First-principles data

We ran r2SCAN+rVV10 on tetragonal CdAs2(100)/orthorhombic Ag3PSe4(010) and found that its work of interfacial separation is 0.47 J/m2, its shortest nearest-neighbour distance across the interface is 2.60 Å and its interfacial dipole energy is -0.25 eV.